the Ruddlesden-Popper phase Sr₅Ti₄O₁₃ ((001) film clamped to the lattice of LaNiO3, space group Ccce) was studied in DFT (LDA) (remark: not checked against measurements), where its strain energy relative to the unstrained cell equals 294.0 meV per formula unit, its mean biaxial stress (negative if compressive) equals -7.6 GPa and its externally imposed biaxial lattice strain (tension taken as positive) equals -2.32 %.

the Ruddlesden-Popper phase Ca₄Hf₃O₁₀ ((001) layer biaxially strained by +2%, P21/c space group) was studied in DFT-PBEsol (remark: not checked against measurements; the Ruddlesden-Popper cell can't hold tilts that may lower it), where its strain energy relative to the unstrained cell equals 203.9 meV per formula unit and its mean biaxial stress (negative if compressive) equals 5.7 GPa.